intermetallic ScW2Fe9 (R-3m, #166)
functional: GGA-PBEsol
lattice parameter a: 4.661 Å
c lattice constant: 22.84 Å

silver copper oxide (Ag3CuO2) (R-3m, #166)
functional: r²SCAN
lattice parameter a: 6.967 Å

lead tin sulfide (Pb2SnS3), (100) slab, film thickness ~8 Å, {110}-oriented with respect to the parent cubic axes, Cd in place of the outermost Pb
functional: vdW-DF3-opt1
computed VBM–CBM gap: 0.84 eV

intermetallic LaAu2ZnAl, (100) slab, thickness t ≈ 8 Å
functional: HSE
WF: 3.63 eV

lanthanum platinum germanide (LaPt2Ge) (Pnma, #62), (110) surface, 7.7 Å thick layer
functional: r²SCAN+SOC
WF: 3.63 eV

hafnium chromium silicide (HfCrSi) (Pnma, #62), Y substitutional on Hf, 1/8 substitution
functional: r²SCAN
energy of substitution: 1.10 eV

intermetallic NiCu2Sn4 (C2/m, #12), (010) surface, 4.1 Å thick layer
functional: r²SCAN
WF: 4.59 eV

CaF2-type PtAl2, Hg substitutional on Al, 1/16 substitution
functional: BEEF-vdW
energy of substitution: 1.98 eV